Computed values

formula	symmetry	system	functional	remark	reduction of the lattice thermal conductivity at 300 K [%]	added thermal resistivity at 300 K [m K/kW]
4H-SiC	P63mc	Mo on C's site, 4H polytype, hexagonal (h) C site, neutral, Mo relaxed off the site, like an interstitial beside a vacancy, 1e20 defects/cm³, averaged over directions	PBEsol (partly with r2SCAN force constants) + T-matrix and Boltzmann transport	the same calculation in r2SCAN missed its lab check; from a small supercell, whose images affect the defect strongly	70	5.4
gallium antimonide (GaSb)	-	P_Ga defect, defect conc. 1E20/cm³, charge 0	HSE06 (partly with r2SCAN force constants) + T-matrix and Boltzmann transport	the same calculation in r2SCAN missed its lab check; rough, as its electronic state depends on the k-points; the force constants are rough	69	55
corundum-type gallium oxide	-	Fe_Ga defect, charge state 0, 5 unpaired spins, defect concentration 1e20 cm⁻³, isotropic average	PBEsol (partly with r2SCAN force constants) + T-matrix and Boltzmann transport	the same calculation in r2SCAN missed its lab check; leaves out scattering by the defect's spin or reorientation	0.53	0.35
gallium phosphide (GaP)	-	Cu_i defect, defect charge +1, concentration 1e20 cm⁻³, carrier-phonon scattering not included	HSE06 (partly with r2SCAN force constants) + T-matrix and Boltzmann transport	the same calculation in r2SCAN missed its lab check on dopants that give free carriers; the defect's scattering is probably a little low; may not be converged in the phonon mesh	66	17
zincblende GeSi	-	P_i defect, ordered model, q = +1, n_def = 1×10²⁰ cm⁻³, without phonon-carrier scattering	r2SCAN + T-matrix and Boltzmann transport	this method missed its lab check on dopants that give free carriers; the real, disordered material conducts heat much less well; rough, as an atom is too loosely held to be harmonic	59	11
cubic aluminum phosphide	-	Cu_i defect, defect charge +1, concentration 1e20 cm⁻³, carrier-phonon scattering not included	HSE06 (partly with r2SCAN force constants) + T-matrix and Boltzmann transport	the same calculation in r2SCAN missed its lab check on dopants that give free carriers; the defect's scattering is probably a little low	56	12
zinc-blende InP	F-43m	interstitial Ni, neutral, 1e20 defects/cm³	HSE06 (partly with r2SCAN force constants) + T-matrix and Boltzmann transport	the same calculation in r2SCAN missed its lab check; rough, as an atom is too loosely held to be harmonic	70	32
wurtzite GaN	P63mc	Ti on Ga's site, charge +1, no free-carrier scattering, 1e20 defects/cm³, averaged over directions	HSE06 (partly with r2SCAN force constants) + T-matrix and Boltzmann transport	the same calculation in r2SCAN missed its lab check on dopants that give free carriers; the defect's scattering is probably a little low; from a small supercell, whose images affect the defect strongly	23	1.3
zinc-blende GaAs	F-43m	interstitial Al, charge +1, no free-carrier scattering, 1e20 defects/cm³	HSE06 (partly with r2SCAN force constants) + T-matrix and Boltzmann transport	the same calculation in r2SCAN missed its lab check on dopants that give free carriers; the defect's scattering is probably a little low	46	19
indium gallium zinc oxide (ZnInGaO4)	R3m	O vacancy, ordered cell, site: O, coordination: 3 Ga + 1 Zn, charge: 0, defect conc.: 1E+20 cm-3, directional avg.	PBEsol (partly with r2SCAN force constants) + T-matrix and Boltzmann transport	the same calculation in r2SCAN missed its lab check; the real, disordered material conducts heat much less well; probably a little high, from the phonon mesh; a lower structure may have been missed; this charge state may not be the stable one	15	7.6
cubic boron arsenide	-	F_As defect, charge state +1, 1 unpaired electron, off-center F, free-carrier scattering neglected, defect concentration 1×10²⁰ cm⁻³	HSE06 (partly with r2SCAN force constants) + T-matrix and Boltzmann transport	the same calculation in r2SCAN missed its lab check on dopants that give free carriers; leaves out scattering by the defect's spin or reorientation; from a small supercell, whose images affect the defect strongly	94	10
cubic diamond (carbon)	-	Zn_C defect, 1 × 10^20 defects per cm^3, each with charge +1 and 3 unpaired electrons, no phonon scattering by free carriers	r2SCAN + T-matrix and Boltzmann transport	this method missed its lab check on dopants that give free carriers; leaves out scattering by the defect's spin or reorientation	75	1.3